First-principles data

Q: What does PBE+D3(BJ) give for PbVO3 in P4mm (spins ferromagnetic)?
A: The largest local magnetic moment (spin contribution) is 0.965 μ_B.

Q: What does PBE give for Fe$_2$OF$_3$ in No. 38 (remark: doubtful: the cells may be in different spin or electronic states, so their differences needn't come from the stated change)?
A: The volume is 12.0 Å3/atom.

Task: estimate the HSE06@PBE result for ordered Mg$_{0.5}$Zn$_{0.5}$Se in No. 156.
Answer: theoretical E$_{gap}$ 2.64 eV

Q: What does r²SCAN give for NbW$_2$Mo$_3$ in No. 12?
A: The D(E) averaged from about 0.2 eV below to about 0.2 eV above E$_F$ is 0.433 states/eV per atom.

Q: What does AM05 give for SrCd$_2$As$_2$ in No. 164?
A: The enthalpy of formation is -0.60 eV per atom.

Q: What does PBEsol give for NdS in Fm-3m (+1.2% uniaxial strain along [001])?
A: The D(E) averaged from about 0.2 eV below to about 0.2 eV above E$_F$ is 1.724 states/eV per atom, the mean Fermi speed is 1.511 10⁵ m/s, the spin polarization P close to the Fermi level is 85.63 % and the largest local magnetic moment (spin contribution) is 3.709 μ_B.

Q: What does LDA give for AlB$_3$P$_4$ in No. 12 (remark: doubtful)?
A: The D(E) averaged from about 0.4 eV below to about 0.4 eV above E$_F$ is 0.146 states/eV per atom.

Task: estimate the PBE result for BaCdF$_4$ in No. 123.
Answer: theoretical E$_{gap}$ 3.80 eV

Task: estimate the r²SCAN result for CsBa2AsBr2 in P-6m2 (remark: doubtful).
Answer: hole eff. mass (directional harmonic avg.) 1.842 m₀

Task: estimate the PBEsol result for Li$_2$NbBiO$_6$ in No. 146 ((0001) biaxial strain, ε$_∥$ = +2%, ε$_⊥$ = 0).
Answer: theoretical E$_{gap}$ 0.00 eV

Q: What does PBE give for ZrMoSi$_4$ in No. 67?
A: The enthalpy of formation is -0.40 eV per atom.

Q: What does PBEsol give for OsSbSe in P21/c (+1.6% biaxial strain in the (001) plane)?
A: The volume is 20.2 Å3/atom.